monoclinic NaLi5O6 [Cm, #8]
functional: r²SCAN
formation enthalpy: -1.4 eV/atom

tetragonal SrB2C2 [I4/mcm, #140]
functional: mTASK
calculated Eg (direct): 1.163 eV